First-principles data

1. cubic ordered Rb0.25K0.75Cl (Pm-3m, no. 221): DFT (PBE) E_form -2.13 eV/atom